Calculated properties

Task: estimate the hybrid DFT (HSE06) result for substitutional cadmium (Cd_C) in cubic diamond (carbon) (charge -1, spin 1/2, about C3v symmetry, nucleus: C with 4 C at 1.52 to 1.55 Å, 2.29 Å from the atom with the most spin, mean of 3 alike).
Answer: ¹³C Fermi contact term a 33.8 MHz, dipolar part of the ¹³C hyperfine interaction, (A∥ − A_iso)/2 4.47 MHz, net spin within the atom's Voronoi cell 0.035 electrons, PAW-sphere s spin population of the atom 0.005 electrons and net p-electron spin within the atom's projector augmented-wave sphere 0.022 electrons

Task: estimate the RPBE on rescaled rev-vdW-DF2 geometries result for the H_Ti defect 0.8 Å beneath the Si/Ti-terminated (210) surface of TiSi (axes b < c < a, H sits at the side of the vacancy, whose formation is included) (remark: the same calculation in rev-vdW-DF2 missed its lab check on pure metals).
Answer: substitution energy of H for Ti, H from gaseous ½ H2, Ti returned to solid Ti 2.71 eV and impurity segregation energy, E(this site) − E(same site type 5.1 Å deep) -0.56 eV

Task: estimate the RPBE on r2SCAN geometries result for antimony diffusion via vacancies in hafnium monocarbide (HfC) in Fm-3m (on the C sublattice, in a pair with one C vacancy) (remark: the same calculation in r2SCAN missed its lab check).
Answer: diffusion activation energy at constant vacancy concentration 3.43 eV

Q: What does DFT (r2SCAN) give for Be-substituted ZnO in the layered hexagonal phase, kept flat, with Be at 8.33% cation-site occupancy (in-plane cell vectors of the wurtzite phase's (0001) plane scaled by +2% biaxial strain, one special quasi-random Zn44Be4O48 cell) (remark: not checked against measurements)?
A: The ΔE vs. wurtzite film is 162.8 meV per formula unit.

Q: What does DD-r2SCAN give for the sulfur–hafnium complex (S_O–Hf_Si) in quartz (silicon dioxide) in P3_221 (charge-state-specific ground-state geometry) (remark: not checked against measurements)?
A: The relaxation volume ΔV_rel of the 0 charge state is 43.1 Å³, the dE_f/dε for biaxial strain in the (001) plane, tension positive, q = 0 is -184 meV/%, the strain derivative of the defect formation energy for uniaxial stress along [100] (tensile strain positive), charge state 0, minimum over defect orientations is -125 meV/% and the dE_f/dε for uniaxial stress ∥ [100] (ε > 0 in tension, q = 0, max. over orientations) is 7 meV/%.

Q: What does RPBE give for Sn_4/F-TiN(111) (full F layer on the next N sites) (adsorbed without reacting with the surface) (remark: the same calculation in r2SCAN+rVV10 missed its lab check; an idealized termination)?
A: The relative energy of the upright or heaped isomer with respect to the flat-lying isomer is 0.02 eV.

Q: What does LAK on r2SCAN geometries give for an O atom (bonded to 4 In; 2.96 Å from the defect) at an O vacancy (charge +2; the missing O was bonded to 3 In; nearest metals In at 2.5 Å, In at 2.6 Å, In at 2.9 Å, Ga at 3.1 Å and In at 3.2 Å) in In-Ga-O in the amorphous phase (In:Ga at. ratio 3:1) (remark: such values missed their lab check; a learned potential made the glass; includes a lasting rearrangement of the glass)?
A: The ¹⁷O quadrupolar coupling constant C_Q is -3.28 MHz.

Q: What does HSE06 ΔSCF on r2SCAN geometries give for an O atom (of a hydroxyl; neighbours Zn at 1.93 Å (which has 4 O), Zn at 2.00 Å (5 O); H at 0.962 Å; 0.96 Å from the defect) at interstitial H (charge -1; as a hydroxyl; nearest metals Zn at 2.4 Å, Zn at 2.5 Å, In at 2.9 Å, Zn at 3.0 Å and In at 3.1 Å) in amorphous In-Zn oxide (In:Zn = 1:2) (remark: a learned potential made the glass; it may ionize in a larger cell; metals trap two of the electrons, and in HSE06 such forms are almost never as stable as charge +1; includes a lasting rearrangement of the glass; without the cell's charged background, about 0.2 eV higher per unit of positive charge)?
A: The XPS chemical shift ΔEb of the O 1s level relative to its mean in the defect-free film is 1.37 eV.

Q: What does HSE06 ΔSCF on r2SCAN geometries give for a Zn atom (neighbours O at 1.88, 1.95, 2.01 and 2.01 Å; nearest metal Zn at 2.89 Å; 2.44 Å from the defect) at interstitial H (charge +1; as a hydroxyl; nearest metals Zn at 2.4 Å, Zn at 2.4 Å, Zn at 2.4 Å, Ga at 2.6 Å and Zn at 2.8 Å) in Ga-Zn-O in the amorphous phase (Ga:Zn at. ratio 1:2) (remark: not checked against measurements; a learned potential made the glass; includes a lasting rearrangement of the glass; without the cell's charged background, about 0.2 eV higher per unit of positive charge)?
A: The XPS chemical shift ΔEb of the Zn 2p level relative to its mean in the defect-free film is -0.41 eV.

Task: estimate the rev-vdW-DF2//r2SCAN+rVV10 result for the etch step CH2F2(g) → CH2F (on 1 Si) + F (on 1 Si) (CH2F2 breaking its C-F bond) on bare Si(111)-(2×2) with adatoms and rest atoms (simulation cell with a 1.54 nm² cross-section parallel to the surface) (remark: not checked against measurements).
Answer: intrinsic activation energy (relative to the adsorbed reactant) 0.75 eV, transition-state energy relative to the separated reactants 0.50 eV, reverse activation energy 3.54 eV and effective barrier, defined as the largest rise from any state to a later state 0.75 eV

Q: What does one-shot HSE06 on r2SCAN+rVV10 orbitals and geometries give for a free-standing (001) film of 6 cation layers cut from antipolar orthorhombic (Pbca) Hf0.5Zr0.5O2 (indexed on a 10.0 × 5.2 × 5.1 Å cell, Hf and Zr in alternate planes, bare, doped with 1 Si for Hf per 53 Å² cell, dopants in the second cation layer) (remark: the same calculation in r2SCAN+rVV10 missed its lab check)?
A: The Si segregation energy relative to the slab centre (negative if favourable) is -1.495 eV per Si.

Q: What does one-shot HSE06 on r2SCAN+rVV10 orbitals and geometries give for an isolated slab of 6 cation layers cleaved from bulk rutile TiO2 (P42/mnm) along the (110) plane (2×1 cell, bare, 1 La on Ti sites and 1 F on O sites per 38 Å² cell, dopants in the outermost cation layer) (remark: not checked against measurements; one-shot gaps come out too wide in this compound; the k-mesh can miss a band edge)?
A: The EA (surface nearest the dopants) is 1.78 eV, the electron affinity (E_vac − EC), far face is 4.41 eV and the calculated bandgap (counting any surface states) is 3.93 eV.

Task: estimate the hybrid DFT (HSE06) result for a Ge dangling bond (backed by two Ge and one Si) with added SH near the interface of SiO2 on relaxed Si0.25Ge0.75(001) (0.5 Å into the Si0.25Ge0.75 from interface 2) (remark: one site in one model; the site was built around H, so may be tight; a lower structure may be missing; the passivant also bonds to other atoms; its rebonding leaves an atom further out short of a bond; its depth differs with its charge; not checked against measurements).
Answer: SH-radical binding energy (bound if >0), q = +1 before and after binding 1.70 eV

Q: What does rev-vdW-DF2//r2SCAN+rVV10 give for the etch step NF3(g) → 2 F (each on 3 Ta) + NF (on 3 Ta) (NF3 breaking its N-F bond) on bare θ-TaN(0001), ending in Ta (0.89 nm² cell) (remark: not checked against measurements; its electronic state is in doubt; the surface is metastable, as it has a lower form)?
A: The intrinsic activation energy (relative to the adsorbed reactant) is -0.02 eV, the transition-state energy relative to the separated reactants is -0.41 eV and the effective barrier, defined as the largest rise from any state to a later state is 0.00 eV.

Q: What does PBE0-D3(BJ)//ωB97X-D3(BJ) give for the gas-phase dissociative ionization e⁻ + AsMe2(tBu) → AsMe(tBu) + CH3⁺ + 2 e⁻ (remark: not checked against measurements)?
A: The 0 K thermochemical threshold energy is 12.69 eV.

Task: estimate the DFT-PBEsol result for one W atom coadsorbed with 0.25 monolayer of Cl on Cu(100) (remark: the same calculation in r2SCAN+rVV10 missed its lab check on metal adatoms; the adatom is metastable, as it's lower once it enters or rearranges the surface; functionals disagree on its spin; the added element's arrangement is assumed).
Answer: adatom adsorption energy, E_ads = E(slab+atom) − E(slab) − E(atom) -5.892 eV

Q: What does PBEsol ΔSCF on r2SCAN geometries give for the lithium–indium complex (Li_i–In_Hf) in monoclinic hafnium dioxide in P2_1/c (charge 0, atom: In with 7 O at 2.14 to 2.44 Å and 1 Li at 2.36 Å, part of the defect) (remark: such values missed their lab check, which had only other elements)?
A: The In 3d core-level shift with respect to In_Hf in the -1 charge state is 0.32 eV.

Task: estimate the r2SCAN+rVV10 result for N on the O sublattice at the 180° domain boundary on (010) in polar orthorhombic Hf0.5Zr0.5O2 (Pca2_1, No. 29) (with the tetragonal pattern kept and the polar layers in register, cations ordered in planes that alternate along c, at -1% biaxial strain across the polar axis, charge -1, defect at (0.25, 0.75, 0.25) of the non-polar parent's cell, 3-fold O site, one defect per 53 Å² of wall) (remark: not checked against measurements; the wall slides freely from some places; the wall is held partway through a step, so it depends on the defects' spacing; uncorrected for its images' field, which can attract the wall).
Answer: binding energy of the defect to the domain wall, positive for attraction 0.343 eV

Q: What does optB88-vdW//rev-vdW-DF2 give for Rh(hfac)(CO)2* → Rh(hfac)(CO)* + CO* on Rh(211) + 11.2 B/nm² (1.78 nm² cell, hfac: hexafluoroacetylacetonate) (remark: the same calculation in rev-vdW-DF2 missed its lab check on clean surfaces' barriers)?
A: The intrinsic activation energy of the surface step, from the adsorbed reactant is 0.12 eV and the transition-state energy relative to the gas-phase reactant is -3.14 eV.

Q: What does rev-vdW-DF2 give for the surface reaction MoH2_ads → MoH_ads + H_ads on tetragonal MoSi2(110) terminated by both Mo and Si atoms (remark: this method missed its lab check)?
A: The intrinsic activation energy of the surface step, from the adsorbed reactant is 0.97 eV.

Task: estimate the harmonic transition-state theory on rev-vdW-DF2 result for the splitting of SiF2N(CH3)2* into N(CH3)2* and SiF2* on the (010) face of NiSi terminated by nickel and silicon (b the shortest axis, c the longest) (remark: this method missed its lab check on barriers).
Answer: log10 of the rate constant of the forward reaction in s⁻¹ at 200 °C 6.3, log10 of the rate constant of the forward reaction in s⁻¹ at 300 °C 7.5, log10 of the rate constant of the forward reaction in s⁻¹ at 400 °C 8.3 and log10 of the backward rate constant in site⁻¹ s⁻¹ at 300 °C and unit coverages 7.7

Task: estimate the r2SCAN+rVV10 result for polar orthorhombic (Pca21) HfO2 with La on 6.25% of the cation sites and compensating vacancies on 1.56% of the O sites (film orientation (001), 0% biaxial strain, Hf30La2O63 simulation cell, one quasi-random structure).
Answer: average AIM (Bader) charge of La 2.14 e, average AIM (Bader) charge of Hf 2.73 e and average AIM (Bader) charge of O -1.36 e

Q: What does HSE06-D3(BJ)//r2SCAN+rVV10 give for the reaction O-H* + InMe3 → O-InMe2* + CH4 (first ligand exchange) on hydroxylated rutile-SnO2(110) carrying 4.7 terminal OH nm⁻² and 4.7 bridging OH nm⁻² (cell cross-section 1.29 nm² parallel to the surface) (remark: r2SCAN+rVV10 missed its lab check on barriers; other bonds change too; sensitive to the slab's thickness)?
A: The activation barrier from the adsorbed state is 0.25 eV, the transition-state energy relative to the separated reactants is -0.67 eV, the reverse activation energy from the adsorbed products is 1.71 eV and the overall reaction barrier, maximum energy rise from any state to a subsequent state, including product desorption is 0.25 eV.

Q: What does DFT-PBEsol give for Be/Zr co-substituted AlN in the layered hexagonal phase, kept flat, with cation-site fractions of 8.33% and 8.33%, respectively (fully relaxed, single Al40Be4Zr4N48 SQS) (remark: not checked against measurements)?
A: The total energy relative to the wurtzite structure is 144.7 meV per formula unit.

Q: What does DFT (r2SCAN) give for an O atom (neighbours In at 2.06 Å (which has 5 O), In at 2.18 Å (6 O), In at 2.19 Å (5 O), In at 2.25 Å (5 O); 2.39 Å from the defect) at an O vacancy holding two H (charge 0; as two H on metals; the missing O was bonded to 4 In; nearest metals In at 1.9 Å, In at 2.1 Å, In at 2.4 Å, In at 2.6 Å and In at 3.4 Å) in In-Zn-O in the amorphous phase (In:Zn at. ratio 2:1) (remark: such values missed their lab check; a learned potential made the glass)?
A: The ¹⁷O quadrupolar coupling constant C_Q is 1.98 MHz and the electric-field-gradient (EFG) asymmetry η is 0.45.

Q: What does RPBE on r2SCAN geometries give for rhodium-site cobalt (Co_Rh) in rhodium aluminide (RhAl) in Pm-3m (remark: not checked against measurements)?
A: The dissolution energy of Co with elemental bulk Co and Rh as reference states is 1.16 eV.

Task: estimate the optB88-vdW//rev-vdW-DF2 result for the surface step AlH(CH3)2(ads) → AlH(CH3)(ads) + CH3(ads) on Al/Ir-terminated IrAl(110) with a preadsorbed F coverage of 9.8 nm⁻² (1.02 nm² of surface per periodic cell) (remark: the same calculation in rev-vdW-DF2 missed its lab check on clean surfaces' barriers; the layer has a lower arrangement that the search missed; the saddle has no imaginary mode on a rigid slab; the surface itself rearranges; the layer rearranges into a higher form than its reference, and a lower one may exist; the search may have missed a lower arrangement of the layer; may include a further rebuilding of the surface; the clean surface was searched harder than the layer; the clean surface's value is doubtful).
Answer: change in transition-state energy from the clean surface, with both energies relative to the gas -1.36 eV

Task: estimate the DD-RSH-CAM result for Mn on Al's site in Al7BN8 in Cm (an ordered alloy, on the 4b site with 4 N neighbours at a mean 1.90 Å).
Answer: dNN(Mn–N) at q = +3 1.77 Å, off-center displacement of Mn (charge state +3) 0.12 Å, dNN(Mn–N) at q = +2 1.74 Å, off-center displacement of Mn (charge state +2) 0.16 Å, dNN(Mn–N) at q = +1 1.81 Å and off-center displacement of Mn (charge state +1) 0.12 Å

Task: estimate the ωB97M-V//r2SCAN+rVV10 result for Hf(NMe2)4 adsorbed on InP(100)-(2×2), ending in P dimers with one H each (0.72 intact molecules per nm²) (remark: not checked against measurements).
Answer: binding energy to the surface (negative if bound) -1.14 eV

Task: estimate the binary-encounter-Bethe (BEB) theory on G0W0 levels//ωB97X-D3(BJ) result for gaseous AlH2(NCO) (name: dihydrido(isocyanato)aluminium) (remark: this method missed its lab check).
Answer: σ_max (total electron-impact ionization) 8.22 Å²

Q: What does transition-state theory on rev-vdW-DF2//r2SCAN+rVV10 give for the reaction Co(C5H5)(CO)* → Co(C5H5)* + CO* (further dissociation; following CoCp(CO)2 → Co(C5H5)(CO)* + CO*; the grafted Co is bonded to three Al of the surface) on clean aluminum (111) surface (cell cross-section 1.10 nm² parallel to the surface) (remark: not checked against measurements)?
A: The base-10 logarithm of the barrier-crossing rate constant in s⁻¹ at 100 °C is 5.9, the base-10 logarithm of the barrier-crossing rate constant in s⁻¹ at 200 °C is 7.3, the base-10 logarithm of the barrier-crossing rate constant in s⁻¹ at 300 °C is 8.3 and the base-10 logarithm of the barrier-crossing rate constant in s⁻¹ at 400 °C is 9.0.

Task: estimate the ωB97M-V/SMD//B3LYP-D4 result for the aqueous cleavage of the Ti-N bond of Ti(OH)3-NHTi(OH)3 (a cluster model of the oxidised surface of a nitride of Ti) by F⁻ (3 further explicit waters, etchant at 1 mol/L, a path on which the metal first binds the new group) (remark: this method missed its lab check; the metal has fewer neighbors than in many solids, so may react far more easily than its film; the metal may hold too few waters; ωB97M-V's barriers on metals are below measured ones; forms with a further bridge, which can be much lower, were left out).
Answer: effective activation Gibbs energy at 25 °C (maximum rise above the lowest preceding minimum, reactants included) 24.8 kJ/mol and log10 of the reaction rate per bond in 1/s from the Eyring equation at 25 °C with 1 M etchant 8.4